Calculated properties

| compound | symmetry | case | method | static εr |
|---|---|---|---|---|
| Sr4N2HI | R-3m | on the lattice of Ba4N2HI | r2SCAN meta-GGA | 42.1 |
| KNa2SbO4 | I-42m | on the lattice of RbNa2SbO4 | r2SCAN+D3(BJ) | 7.2 |
| ordered In0.5Al0.5P | R3m | - | DFT (PBEsol) | 12.0 |
| SrCuTeF | P4/nmm | - | r2SCAN meta-GGA | 12.4 |